DFT results

Compound & Symmetry & Method & Remark & Formation energy referenced to the Pnma phases of BiSCl and BiSI [meV/atom] \\
\hline
Bi4S4I3Cl & Pm, no. 6 & PBEsol+D3(BJ) & doubtful: it includes the strain energy of another functional's geometry & 7.860 \\
Bi2S2ICl & Pmn21 & PBEsol+D3(BJ) & doubtful: it includes the strain energy of another functional's geometry & 7.012 \\